Calculated properties

Within LDA, a bilayer of H-WSeTe (Se-W-Te from the bottom) on H-WSeTe (Te-W-Se from the bottom) sliding from AbA BcB to AbA CaC stacking (sites lettered from the bottom, anions in capitals) (remark: not checked against measurements) is found to have an energy of a shear domain wall (Frenkel-Kontorova model) of 1.102 eV/nm, an energy of a tensile domain wall (Frenkel-Kontorova model) of 1.697 eV/nm and a width of a tensile domain wall (Frenkel-Kontorova model) of 5.49 nm.
Within rev-vdW-DF2, parallel two-layer GaS with the top layer sliding from BccB to CaaC over an AbbA bottom layer (εxx = εyy = -4%, atomic planes listed from the bottom, A/B/C for anions and a/b/c for cations) (remark: not checked against measurements) is found to have an energy of a shear domain wall (Frenkel-Kontorova model) of 0.670 eV/nm, an energy of a tensile domain wall (Frenkel-Kontorova model) of 1.124 eV/nm and a width of a tensile domain wall (Frenkel-Kontorova model) of 8.15 nm.